{"compound": "Sr₂UZnO₆", "space_group": "Fm3̄m, cubic", "method": "PBEsol", "bulk modulus [GPa]": 128}
{"compound": "Cs₄CrS₄", "space_group": "I4̄2m, tetragonal", "method": "MACE-MPA-0+D3(BJ) (machine-learned potential)", "bulk modulus [GPa]": 16}
{"compound": "Au6NiBi", "space_group": "P4/mmm", "system": "on the lattice of Pd6NiBi", "method": "PET-OMat-S (machine-learned potential)", "bulk modulus [GPa]": 253}
{"compound": "BaFe₂Si", "space_group": "P6₃/mmc, hexagonal", "method": "PBEsol", "bulk modulus [GPa]": 89}
{"compound": "TiNi₇", "space_group": "P6̄m2, hexagonal", "system": "on the lattice of VNi7", "method": "SevenNet-l3i5 (machine-learned potential)", "bulk modulus [GPa]": 225}
{"compound": "Ta₃ZnN", "space_group": "Cmcm, orthorhombic", "method": "SevenNet-l3i5 (machine-learned potential)", "bulk modulus [GPa]": 191}
{"compound": "Al₃PO₇", "space_group": "R3m, rhombohedral", "method": "MACE-MPA-0 (machine-learned potential)", "bulk modulus [GPa]": 163}
{"compound": "Cd₂Hg₄Se₃Te₃", "space_group": "P3m1, trigonal", "method": "Stillinger-Weber (force field)", "bulk modulus [GPa]": 47}
{"compound": "KAuCdS₂", "space_group": "P2/c, monoclinic", "system": "on the lattice of KAuCdSe2", "method": "r2SCAN", "bulk modulus [GPa]": 14}
{"compound": "In₃GaTe₃Se", "space_group": "Cm, monoclinic", "method": "PET-OMAD-S (machine-learned potential)", "bulk modulus [GPa]": 46}
{"compound": "Ag₁₂In₃Bi", "space_group": "Im3̄m, cubic", "method": "PET-OMAD-S (machine-learned potential)", "bulk modulus [GPa]": 92}
{"compound": "CsKNaSb", "space_group": "P-3m1", "method": "r2SCAN", "bulk modulus [GPa]": 14}
{"compound": "SrSi₄O₉", "space_group": "P6̄c2, hexagonal", "method": "r2SCAN", "bulk modulus [GPa]": 146}
{"compound": "NaAgBaCoV₂O₈", "space_group": "P3m1, trigonal", "method": "PET-OMat-S (machine-learned potential)", "bulk modulus [GPa]": 75}
{"compound": "Sc₅SeS₄", "space_group": "Immm, orthorhombic", "method": "PBEsol", "bulk modulus [GPa]": 106}
{"compound": "W₂MoAl₇Co", "space_group": "Cm, monoclinic", "method": "r2SCAN", "bulk modulus [GPa]": 169}
{"compound": "RbVS₂O₈", "space_group": "C2/m, monoclinic", "method": "PET-OMat-S (machine-learned potential)", "bulk modulus [GPa]": 32}
{"compound": "FeMnPtAu₅", "space_group": "Pmm2, orthorhombic", "method": "PET-OMat-S (machine-learned potential)", "bulk modulus [GPa]": 134}
{"compound": "AuGa", "space_group": "Pnma, orthorhombic", "method": "PET-MAD-S 1.6 (machine-learned potential)", "bulk modulus [GPa]": 93}
{"compound": "Rb₄KI₅", "space_group": "Immm, orthorhombic", "method": "PBEsol", "bulk modulus [GPa]": 11}
{"compound": "Co2AgCu", "space_group": "P4mm", "method": "EAM (force field)", "bulk modulus [GPa]": 135}
{"compound": "Li₉NTe₃", "space_group": "Pm3̄m, cubic", "method": "BEEF-vdW", "bulk modulus [GPa]": 36}
{"compound": "Li₂In₂SiS₆", "space_group": "Cc, monoclinic", "method": "PBEsol", "bulk modulus [GPa]": 28}
{"compound": "CeY₂In₃", "space_group": "P4/mmm, tetragonal", "method": "PBEsol", "bulk modulus [GPa]": 59}